First-principles data

Calculations on an Y dopant on a Sr site in tetragonal SrMg<sub>6</sub>Ag<sub>2</sub> [P4/mmm] (site fraction 1/4) with OFR2 yield a density of states within about 0.4 eV of the Fermi energy of 0.434 states/eV per atom.
Calculations on an Au dopant on a Sc site (site 2 of 3) in B-type Sc<sub>2</sub>O<sub>3</sub> (site fraction 1/12) with r2SCAN+D3(BJ) yield an energy of substitution of 9.92 eV.
Calculations on the (11-20) facet of trigonal YGa<sub>3</sub>Al<sub>2</sub> [P-3m1] (4.5-Å-thick slab) with HSE06 (remark: doubtful) yield a density of states within about 0.2 eV of the Fermi energy of 0.516 states/eV per atom.
With HSEsol+SOC, we obtain for the (10-10) surface of Na3Sr3Sb2Bi [P-62m] (7.1 Å film) a calculated minimum direct band gap of 0.524 eV.
With TM, we obtain for the (101) facet of tetragonal BaIr<sub>2</sub>Sn<sub>2</sub> [I4/mmm] (8.3-Å-thick slab) a density of states within about 0.2 eV of the Fermi energy of 0.416 states/eV per atom.
With PBEsol, we obtain for the neutral vanadium vacancy (site 9 of 9) in triclinic V<sub>9</sub>S<sub>8</sub> [P1] (34-atom cell, V-rich growth conditions) a ΔE<sub>f</sub> of 2.02 eV.
Calculations on the (100) facet of orthorhombic CsHO [Pnma] (11.0-Å-thick slab) with HSE06 yield an extent of the slab's atomic coordinates along the surface normal of 10.62 Å and a minimum distance between any two atoms of 0.961 Å.
With PBEsol, we obtain for a Si dopant on a C site (site 2 of 2) in rhombohedral TiMoC<sub>2</sub> [R3m] (Si doping level: 7.14%) a density of states within about 0.4 eV of the Fermi energy of 0.146 states/eV per atom.
Calculations on the (100) facet of monoclinic TiAgIn [C2/m] (14.3-Å-thick slab) with HSE06 yield a magnetization M of 0.51 μB/atom.
Calculations on a Cr dopant on a Fe site in cubic BaFeO<sub>3</sub> (site fraction 1/7) with HSE06 (remark: doubtful: it includes the strain energy of another functional's geometry) yield an energy of substitution of -3.08 eV.
Calculations on a Pt dopant on a Fe site in D019 Fe<sub>3</sub>Ga (Pt doping level: 16.7%) with PBEsol yield a density of states within about 0.4 eV of the Fermi energy of 0.703 states/eV per atom, a spin polarisation in the vicinity of the Fermi level of -30.54 %, a net spin magnetisation per cell of 11.48 μ_B and a largest atomic spin magnetic moment of 2.391 μ_B.
With r²SCAN, we obtain for a (110)-oriented film of ScSbSe (about 11 Å thick, orientation given in the ordered crystal's axes, with yttrium in place of the outermost scandium) a work function Φ of 3.33 eV.